Computed values

compound, symmetry, functional, color coordinate L*, CIELAB a*, b*, CIELAB chroma
tetragonal ZrNi2Ir, No. 123, DFT-r2SCAN, 83, -1, -3, 3
LaNiPtZn, R3m, DFT-r2SCAN, 81, -2, 6, 6
Ca3Au5, P-62m, DFT-r2SCAN, 79, -2, 2, 2
orthorhombic Nb14PtSn, No. 65, DFT-r2SCAN, 82, 1, 6, 6
orthorhombic Cu3NiO6, No. 65, r2SCAN+U, 72, 3, -2, 3
rhombohedral Ca2PdAl, No. 160, r2SCAN+rVV10, 84, 5, 3, 6
SrRhSi2, Cmcm, DFT-r2SCAN, 69, 8, 9, 12
Sc2PTe2, R-3m, r2SCAN+rVV10, 60, 3, -7, 8
orthorhombic ZnGa3Al4, No. 44, DFT-r2SCAN, 95, 0.00, 0.00, 0.00
rhombohedral ScZr2Ru4Ga, No. 166, DFT-r2SCAN, 74, -4, -2, 4
GdCu2Si2, I4/mmm, DFT-r2SCAN, 75, 3, -1, 3
hexagonal Y2Co3Ru, No. 194, DFT-r2SCAN, 80, 2, -3, 3